Q: What does PET-OMat-S (machine-learned potential) give for ordered Ge₀.₇₅Sn₀.₂₅ (space group C2/m)?
A: The volume is 27.1 Å³ per atom.

Task: estimate the DFT (r2SCAN) result for a neutral Si-on-W antisite in WNbSi4 (space group C2/m) (36-atom cell).
Answer: density of electronic states g(E) within roughly 0.4 eV on either side of the Fermi level 0.221 states/eV per atom

Q: What does DFT (PBEsol) give for the (11-20) surface of ZrWC2 (space group P-6m2) (9.1 Å film)?
A: The average nearest-neighbour interatomic distance is 2.125 Å, the extent of the slab's atomic coordinates along the surface normal is 7.918 Å and the shortest interatomic contact is 1.982 Å.

Q: What does DFT (r2SCAN) give for the (11-20) surface of Be3ZnS2Te2 (space group R3m) (3.8 Å film)?
A: The electron affinity is 2.64 eV.

Task: estimate the WC result for the (10-10) surface of δ′-NbN (space group P63/mmc) (7.5 Å film) (remark: doubtful: it includes the strain energy of another functional's geometry).
Answer: γ_surf 2.41 J m⁻²

Q: What does DFT (PBEsol) give for the (111) surface of L12 Pd3Fe (space group Pm-3m) (4.4 Å film)?
A: The magnetic moment is 1.04 μB/atom.

Q: What does DFT (PBE) give for the (010) surface of Mo2C (space group Pbcn) (9.1 Å film)?
A: The average nearest-neighbour interatomic distance is 2.081 Å, the extent of the slab's atomic coordinates along the surface normal is 7.659 Å and the shortest interatomic contact is 2.032 Å.

Task: estimate the PBE+D3(BJ) result for ordered SnMoSe₃.₅S₀.₅ (space group Pm).
Answer: density of electronic states g(E) within roughly 0.4 eV on either side of the Fermi level 0.371 states/eV per atom

Q: What does DFT (PBE) give for neutral interstitial hydrogen in TaMoSe₄ (space group P6̄m2) (periodic cell with 24 atoms)?
A: The density of electronic states g(E) within roughly 0.4 eV on either side of the Fermi level is 0.264 states/eV per atom.

Task: estimate the DFT (PBEsol) result for a neutral missing aluminum atom (site 5 of 6) in Ta₂NbWAl₁₂ (space group Pmmm) (supercell size: 32 atoms, reference: pure elements).
Answer: defect formation enthalpy ΔHf 1.58 eV

Task: estimate the DFT (PBE) result for TaNbCN (space group R3m).
Answer: volume 11.1 Å³ per atom

Task: estimate the MS2 result for a (100)-oriented surface of orthorhombic osmium diboride (8.6 Å thick) (remark: doubtful: it includes the strain energy of another functional's geometry).
Answer: γ_surf 2.81 J m⁻²

Q: What does DFT (PBEsol) give for MnFe₆ (space group C2/m) (remark: doubtful)?
A: The shortest interatomic contact is 2.411 Å.

Task: estimate the r²SCAN+D3(BJ) result for AgBiPCl (space group R3m).
Answer: directionally averaged hole effective mass (harmonic mean) 0.520 m0

Q: What does DFT (PBEsol) give for a (110)-oriented surface of chalcopyrite BeSnP₂ (7.6 Å thick)?
A: The ionisation energy is 5.27 eV.

Task: estimate the SevenNet-l3i5 (machine-learned potential) result for ordered In₀.₅Al₀.₅ScO₃ (space group R3).
Answer: c44 79.23 GPa, highest phonon frequency at q = 0 for the cell used in the calculation 643.5 1/cm, alloy formation enthalpy from the R3 parent compounds InSc₃O₆ and InAl₃O₆ 17.97 meV per atom, Poisson's ratio from the Hill-averaged bulk and shear moduli 0.298, polycrystalline longitudinal elastic wave velocity vl 7.621 km s⁻¹ and transverse acoustic velocity vT in polycrystalline form 4.090 km s⁻¹

Q: What does r²SCAN+rVV10 give for a 2D slab of ordered AlSe₀.₅S₀.₅ (space group P6₃mc) (3L) (remark: doubtful)?
A: The ionisation energy is 5.89 eV.

Task: estimate the DFT (PBEsol) result for a (101̄0)-oriented surface of Mg₃Li₂Au (space group P3̄m1) (12.0 Å thick).
Answer: vacuum work function 3.24 eV

Task: estimate the DFT (PBEsol) result for a nitrogen-for-oxygen substitution in low quartz (silicon dioxide) (16.7% N doping).
Answer: net μ_spin per cell 1 Bohr magnetons

Task: estimate the PET-OMat-S (machine-learned potential) result for ordered GaP₀.₂As₀.₈ (space group R3m).
Answer: c44 35.15 GPa, Poisson's ratio from the Hill-averaged bulk and shear moduli 0.238, empirically estimated Vickers hardness 6.014 GPa, polycrystalline longitudinal elastic wave velocity vl 4.882 km s⁻¹, transverse acoustic velocity vT in polycrystalline form 2.863 km s⁻¹ and Debye temperature ΘD from the average sound velocity 331.2 K

Q: What does DFT (PBEsol) give for the (010) surface of WRuO4 (space group Cmmm) (13.7 Å film)?
A: The γ_surf is 1.20 J m⁻².

Task: estimate the HSE06@PBE result for ordered Cd₀.₂₅Zn₀.₇₅S₀.₇₅Te₀.₁₂₅Se₀.₁₂₅ (space group Pm).
Answer: calculated bandgap energy 1.50 eV

Task: estimate the DFT (PBEsol) result for a neutral As vacancy in SrAgNiAs2 (space group I-4m2) (under +2% of biaxial strain in the (001) plane, 25-atom cell, from the pure elements).
Answer: defect formation enthalpy ΔHf 0.54 eV

Task: estimate the WC result for a 2D slab of ordered GeTe₀.₂₅Se₀.₇₅ (remark: doubtful: it includes the strain energy of another functional's geometry).
Answer: mixing energy relative to isostructural GeSe and GeTe sheets 12.19 meV per atom